HISS predicts that V_O + NH near the interface of a-SiO2 on a-InGaZnO4 (model no. 2) (depth in a-InGaZnO4 = 6.6 Å, relative to interface 1) (remark: one site in one model; a nearby site is lower; a lower state of another sort isn't counted; a lower structure may be missing; the passivant doesn't stay bonded at the defect; not checked against measurements) has an E_b (positive if bound) relative to an isolated NH radical at fixed charge +2 of 2.49 eV, a NH binding energy referenced to the free radical (E_F at the valence band edge E_V of amorphous InGaZnO4, positive if favorable) of 2.49 eV and a NH binding energy E_b (vs. free radical, positive = bound, E_F at a-InGaZnO4 midgap) of 3.81 eV.

HISS gives V_O with NH added, near the amorphous HfO2/amorphous In2O3 interface (depth in a-In2O3 = 0.6 Å, relative to interface 1) (remark: one site in one model; a lower structure may be missing; the passivant doesn't stay bonded at the defect; includes a wider rearrangement of the stack; not checked against measurements) a NH binding energy referenced to the free radical (E_F at the valence band edge E_V of amorphous In2O3, positive if favorable) of 6.96 eV and a NH binding energy E_b (vs. free radical, positive = bound, E_F at a-In2O3 midgap) of 4.00 eV.